First-principles data

With r²SCAN + one-dimensional multiphonon theory with HSE06 coupling, we obtain for the Sr-H pair (Sr_Hf–Hᵢ) in monoclinic HfO₂ [#14] (net spin 1 μB at charge -2 and 0 μB at charge -3) (remark: one charge is never the lowest (negative U); the pair isn't bound at some charges; one vibration describes it poorly; the host also self-traps holes; from an extrapolated curve; other routes probably dominate; near or past the s-wave limit, so it only shows fast capture; depends on where the coupling is taken; such values missed their lab check badly, and real capture can be far faster) a hole capture cross section by direct multiphonon emission at room temperature for the defect in charge state -3 of 1.3e-13 cm².